First-principles data

crystal; method; remark; result
Bi(0001) coating on AlF3(11−20); r2SCAN+rVV10; this method failed a lab check: a work of adhesion's change between two substrates; "work of separation 0.230 J/m2; W_adh (upper limit 2 × metal surface energy) 0.229 J/m2; Young's contact angle 105 °"
hexagonal Mo2GaC(0001) covered by tetragonal HfH2(101); r2SCAN+rVV10; -; "work of separation 3.88 J/m2; shortest nearest-neighbour distance across the interface 1.85 Å; contact potential difference Φ(HfH2) − Φ(Mo2GaC) -1.00 eV"
anticotunnite Cs2S(101) covered by rhombohedral TlBiS2(0001); r2SCAN+rVV10; -; "work of separation 0.523 J/m2; shortest nearest-neighbour distance across the interface 2.66 Å; interface dipole potential 1.77 eV"
α-CaF2(111) covered by cubic Ag2MoO4(111), coincidence cell 2; r2SCAN+rVV10; -; "work of separation 0.461 J/m2; shortest nearest-neighbour distance across the interface 2.42 Å; interface dipole potential 0.441 eV"
cubic GaAs(100) covered by tetragonal La2O2Te(102), coincidence cell 4; r2SCAN+rVV10; -; "work of separation 0.640 J/m2; shortest nearest-neighbour distance across the interface 1.90 Å; interface dipole potential -1.75 eV"
orthorhombic Nb2C(201) covered by NaCl-type TbAs(100); r2SCAN+rVV10; -; "work of separation 2.06 J/m2; shortest nearest-neighbour distance across the interface 2.17 Å"
Fm-3m KI(100) on P42/ncm AuI(001); r2SCAN+rVV10; -; "work of separation 0.174 J/m2; shortest nearest-neighbour distance across the interface 3.68 Å; interface dipole potential 0.0450 eV"
orthorhombic CaTiO3(001) covered by tetragonal InGaP2(100) [zincblende (110)]; r2SCAN+rVV10; -; "work of separation 1.15 J/m2; shortest nearest-neighbour distance across the interface 2.22 Å; interface dipole potential 1.19 eV"
monoclinic HfO2(10-1) covered by trigonal Ag2BaS2(10-11); r2SCAN+rVV10; -; "work of separation 0.874 J/m2; shortest nearest-neighbour distance across the interface 2.46 Å; interface dipole potential -0.776 eV"
cubic GaAs(110) covered by rhombohedral BaGeF6(01-12); r2SCAN+rVV10; -; "work of separation 0.335 J/m2; shortest nearest-neighbour distance across the interface 2.20 Å; interface dipole potential -0.538 eV"
tetragonal Zn3P2(100) covered by zinc-blende BN(110), coincidence cell 2; r2SCAN+rVV10; -; "work of separation 0.666 J/m2; shortest nearest-neighbour distance across the interface 2.02 Å; interface dipole potential 0.293 eV"
F-43m ScAuSn(110) on F-43m AlP(110); r2SCAN+rVV10; -; "work of separation 1.43 J/m2; shortest nearest-neighbour distance across the interface 2.56 Å; interface dipole potential -0.624 eV"